First-principles data

At the GAM level, Hg2Mg2STe3 in Pmmm shows an average DOS within approximately ±0.2 eV of the Fermi level of 0.318 states/eV per atom.

At the PET-OMat-S (machine-learned potential) level, the chromium gold nitride Cr2AuN in Pmmn (remark: not the ground state) shows an atomic volume of 12.1 Å3/atom.

According to MS-B86bl, Pb3ZnSe2Te2 in Pmm2 (remark: doubtful) has a hole effective mass mh* harmonically averaged over directions of 0.286 m₀.

At the HSE06+D3(BJ) level, Pd3SeS5 in R3 ((0001) plane strained biaxially by -1%) shows a computed band gap of 0.00 eV.